First-principles data

adsorbate-free W(110), surface W atom (bonded to 10 W, and to C and Ru of the adsorbate; 0.1 Å above the adsorbate-free surface's top heavy atom) beside reacted tricarbonyl(1,3-cyclohexadiene)ruthenium (split into C8H8O2Ru (on W) and CO (on W)), 0.88 nm⁻² coverage by r2SCAN ΔSCF on r2SCAN+rVV10 geometries (remark: its lab check passed, but had no case like this; other products may be lower) → tungsten 4f7/2 electron binding energy below the Fermi level after calibration against a single experimental peak 31.39 eV, W 4f7/2 relative binding energy (substrate line set to zero) 0.00 eV, W 4f7/2 XPS shift due to initial-state effects, measured from the substrate's own peak 0.01 eV, final-state contribution to the W 4f7/2 core-level shift relative to the substrate peak -0.01 eV
Ga1 In1 O4 Zn1 (P2/m, #10), selenium substitutional on oxygen, Ga and Zn ordered in rows, charge 0, on the O site with 1 Ga at 1.94 Å and 3 In at 2.21 to 2.23 Å, atom: Ga with 4 O at 1.90 to 1.93 Å and 1 Se at 2.30 Å, 2.3 Å from the defect by r²SCAN → net Bader charge on Ga in the ground state 1.80 e, Bader charge difference Δq of Ga (defective minus pristine crystal) -0.13 e
cubic Y2O3 (Ia-3, #206), tantalum interstitial by r²SCAN → nearest-neighbor Ta-O distance (charge state +5) 1.98 Å, nearest-neighbor Ta-O distance (charge state +4) 2.04 Å, nearest-neighbor Ta-O distance (charge state +3) 2.12 Å, nearest-neighbor Ta-O distance (charge state +2) 2.21 Å, nearest-neighbor Ta-O distance (charge state +1) 2.25 Å, nearest-neighbor Ta-O distance (charge state 0) 2.28 Å
c-In2O3, nitrogen substitutional on oxygen, charge 0, spin 1/2, about C1 symmetry, nucleus: In with 5 O at 2.10 to 2.21 Å and 1 N at 2.48 Å, 2.48 Å from the atom with the most spin by HSE06 (remark: the isotropic part lacks core polarization) → smallest-magnitude principal component of the indium-115 hyperfine interaction -158 MHz, intermediate-magnitude principal value of the ¹¹⁵In hyperfine tensor -207 MHz, ¹¹⁵In hyperfine A-tensor eigenvalue with the largest absolute value -208 MHz
W(NtBu)2(NMe2)2 adsorbed on bare α-Al2O3(0001), coverage 0.73 × 10¹⁴ cm⁻², molecular state by HSE06-D3//r2SCAN+rVV10 (remark: not checked against measurements) → adsorption energy (negative if bound) -4.11 eV
Si(001)-(2×1) with all other surface sites capped by H, reaction Br* + H* → HBr(g) (recombinative desorption) at the two atoms of one dimer (Si-Br and Si-H), periodic surface cell, 2.36 nm² by HSE06-D3(BJ)//r2SCAN+rVV10 with a CCSD(T) cluster correction (remark: not checked against measurements) → reaction energy ΔE_r to the isolated products 3.10 eV, ΔE_r to the adsorbed product state, prior to desorption 2.93 eV, ΔE_des of the gaseous product 0.18 eV
CH2NH2 adsorbed on Co(0001) by rev-vdW-DF2 → closest C(ads)–Co(surf) contact 2.13 Å, closest N(ads)–Co(surf) contact 2.00 Å, d_C–H of the adsorbed species 1.11 Å, d_C–N of the adsorbed species 1.47 Å, d_N–H of the adsorbed species 1.02 Å
SiBr4 on NH-terminated TiN(111), with 1 ML NH in the next-layer N sites, coverage 1.08 × 10¹⁴ cm⁻², molecular state by r2SCAN+rVV10 (remark: an idealized termination) → shortest non-bonded adsorbate Br to surface H distance 2.86 Å, largest adsorption-induced change in Br-Si bond length 0.020 Å
elementary step TaF2* + * → TaF* + F* on Al3Ta(110) with Al termination by RPBE//rev-vdW-DF2 (remark: DFT didn't follow the whole path) → activation barrier relative to the adsorbed reactant 0.77 eV
amorphous In-Ga-Zn-O (In:Ga:Zn = 10:1:1), O atom (bonded to 3 In and 1 Ga; 3.49 Å from the defect) at an O vacancy holding one H (charge -1; as H on metal; the missing O was bonded to 4 In; nearest metals In at 2.2 Å, In at 2.4 Å, In at 2.5 Å, In at 2.6 Å and In at 2.6 Å) by r²SCAN (remark: not checked against measurements; a learned potential made the glass; it may ionize in a larger cell; metals trap two of the electrons, and in HSE06 such forms are almost never as stable as charge +1; without the cell's charged background, about 0.2 eV higher per unit of positive charge; with the core hole its sign may differ) → O 1s XPS binding energy shift (initial-state approximation) referenced to the mean of all O sites in the defect-free film -0.27 eV, O 1s binding energy shift without final-state effects, relative to the same atom in the absence of the defect -0.06 eV
α-Si3N4, magnesium substitutional on silicon, substitutional on Wyckoff letter c (multiplicity 6), nitrogen coordination number 4, mean neighbour distance 1.73 Å by DD-RSH-CAM → ZPL energy for electron capture by the -1 charge state 5.02 eV, lattice reorganization energy λ (e⁻ capture, initial q = -1) 0.98 eV, average phonon energy for electron capture in charge state -1 93 meV, Huang–Rhys factor S (lower bound, electron capture, q = -1) 10.5, classical electron capture barrier for charge state -1 4.18 eV, peak photon energy emitted if electron capture by the -1 charge state is radiative 4.04 eV
Cu monomer on bare TaC(100) by r2SCAN+rVV10 (remark: this method missed its lab check on barriers) → surface migration energy by the hopping mechanism, easiest direction 0.214 eV
amorphous In-Ga-Zn-O (In:Ga:Zn = 1:4:1), Ga atom (neighbours O at 1.83, 1.83, 1.85 and 1.91 Å; nearest metal In at 3.00 Å; 2.47 Å from the defect) at interstitial H (charge +1; as a hydroxyl; nearest metals Ga at 2.3 Å, Zn at 2.5 Å, Ga at 2.5 Å, Ga at 2.5 Å and Zn at 2.8 Å) by r²SCAN (remark: such values missed their lab check; a learned potential made the glass) → ⁷¹Ga QCC (C_Q) 26.6 MHz, quadrupolar asymmetry parameter η_Q 0.59
porous methylated silica glass (SiCOH) containing two CH3 groups per three Si (modeled by Si27C18O45H54), reaction Si-CH3 + HF → Si-F + CH4 of one molecule with one Si-CH3 bond, one representative site, d(Si–C) = 1.84 Å, attacked Si bound to 3 O + 1 C, leaving C to 3 H + 1 Si, ∠Si–C–X = 110°, 111°, 112° by r2SCAN on r2SCAN+rVV10 geometries (remark: barely checked against measurements; the glass is a bond-switching model; probably about 0.2 eV too low, to judge by coupled cluster on molecules) → transition-state energy relative to the gas-phase molecule and pristine glass 1.51 eV, activation energy relative to the molecule's lowest-energy state next to the bond 1.92 eV
gas-phase reaction Y(iPr)3 → YH(iPr)2 + propene by r2SCAN-D4//PBE0-D3(BJ) (remark: not checked against measurements; the saddle lies below the separated products) → ΔH^‡(298 K), single step 49.8 kJ/mol
H at an interstitial site in amorphous In-Zn oxide (In:Zn = 1:2 at. ratio), 156-atom cell, configuration 6, Fermi energy at the conduction band edge, ½H2 reference by DD-PBE0 (remark: a learned potential made the glass; not checked against measurements) → formation energy at the most stable site in charge state +1 -0.88 eV, defect formation energy at the lowest-energy site (q = -1, only the hydride counted for q = -1) 0.40 eV
nitrogen at the Σ3 (111) coherent twin boundary with a [1-10] tilt axis in fcc copper, interstitial occupancy, solute areal density of 6.02×10¹⁴ cm⁻² by PBEsol + Landauer transport (remark: the same calculation in r2SCAN missed its lab check on pure metals' clean boundaries; may not be converged) → solute-induced increase in specific grain boundary resistance 0.893 fΩ m², RA 0.920 fΩ m², average reflection probability R 50.6 %, areal Landauer conductance 0.5504 ×10¹⁵ S/m²
amorphous In-Ga-Zn-O (In:Ga:Zn = 1:2:1), In atom (with a share of the trapped electrons; neighbours O at 2.14, 2.17, 2.28, 2.37 and 2.40 Å; nearest metal In at 2.81 Å; 2.97 Å from the defect) at interstitial H (charge -1; as a hydroxyl; nearest metals Zn at 2.3 Å, Zn at 2.4 Å, Ga at 2.5 Å, In at 2.7 Å and In at 3.0 Å) by HSE06 on r2SCAN geometries (remark: such values missed their lab check, which had only other elements; a learned potential made the glass; metals trap two of the electrons, and in HSE06 such forms are almost never as stable as charge +1) → ¹¹⁵In nuclear quadrupole coupling constant (C_Q) -277 MHz, quadrupolar asymmetry parameter η_Q 0.70
gaseous RuCl3Br, name: bromotrichlororuthenium by CCSD(T)//ωB97X-D3(BJ) (remark: not checked against measurements) → E(neutral) − E(anion) at the anion's equilibrium geometry 4.72 eV
monoclinic HfO2, carbon–hydrogen complex (C_O–H_i), O site, CN = 3 (Hf), d_avg = 2.08 Å, M = 1 μB (q = +2), 0 μB (q = +1) by r2SCAN + one-dimensional multiphonon theory with HSE06 coupling (remark: it has rearranged away from the named sites; one charge is never the lowest (negative U); other routes probably dominate; such values missed their lab check badly, and real capture can be far faster) → σ_n(T = 300 K) for direct multiphonon capture of an electron at a defect of charge +2 2.6e-21 cm²
perovskite CaTiO3 with 1 La for Ca and 1 N for O in 8 formula units, lowest arrangement found, stress-free, space group P1, pseudocubic axes a ≤ b ≤ c by r2SCAN+rVV10 (remark: this method missed its lab check; functionals disagree on how polar it is; the cell is polar, so this may be a frozen ferroelectric's response) → polar soft-mode frequency ω_SM along a 75 1/cm, soft phonon frequency for polarization along b 93 1/cm, soft-mode frequency along the c axis 66 1/cm, fraction of the a-axis ionic permittivity due to the soft mode 0.12, fraction of the b-axis ionic permittivity due to the soft mode 0.47, relative weight of the soft mode in the phonon part of the permittivity (E ∥ c) 0.80
N vacancy with added O near the interface of Al2O3 on GaN(0001), in the GaN, 1.5 Å away from interface 1 with Al2O3, gallium face (0001) by r²SCAN (remark: one site in one model; shallow levels aren't counted) → q (E_VBM ≤ E_F ≤ E_CBM, GaN) 1 e
quartz (SiO2) (P3221, #154), boron–boron complex (B_Si–B_Si), charge -1, C1 symmetry, local vibrational mode: the highest of 3, in a phonon gap by r²SCAN → polar angle θ of the displacement relative to c (defect B with the smaller minimum B–O distance) 68 °
Ge(100)-(2×1) with one OH and one H per dimer, all OH on the same side of the dimer row, reaction O-H* + SiMe3(NMe2) → O-SiMe3* + HNMe2 (first ligand exchange), periodic surface cell, 1.28 nm² by rev-vdW-DF2//r2SCAN+rVV10 (remark: r2SCAN+rVV10 missed its lab check on barriers) → activation energy from the adsorbed state 0.68 eV, energy of the transition state above the separated reactants -0.14 eV, reverse barrier height with respect to the products in their adsorbed state 1.02 eV, overall kinetic barrier for reaction and desorption (largest cumulative climb between any state and a later one) 0.68 eV